Computed values

optB88-vdW//rev-vdW-DF2 run on reaction cyclo[C(CF3)CHC(CF3)OSiHO]* → SiHOC(CF3)(CHC(CF3)(O))* on Rh(111) (remark: not checked against measurements) finished: reaction energy at infinite separation of the adsorbed species = 0.47 eV
HSE06 run on beta-gallia, tungsten at the gallium position, Ga sublattice position coordinated by 6 O atoms, mean separation 2.00 Å, total spin magnetization 0 μB (charge state +3), 1 μB (charge state +2) finished: triple donor level (2+/3+) above Ev = 1.96 eV, triple donor level (2+/3+) below Ec = 2.25 eV
scalar-relativistic ωB97M-V run on an isolated pair of neutral Li and Ca atoms, lowest electronic state found, relative to the separate atoms (remark: not checked against measurements) finished: E_int at R = 2.2 Å = 1.376 eV, E_int at R = 2.4 Å = 0.770 eV, E_int at R = 2.6 Å = 0.293 eV, E_int at R = 2.8 Å = 0.012 eV, E_int at R = 3 Å = -0.135 eV
PBEsol run on B2 RuAl [Pm-3m], Hf on Al's site (remark: not checked against measurements) finished: isotropic elastic dipole (positive for lattice expansion) = 10.0 eV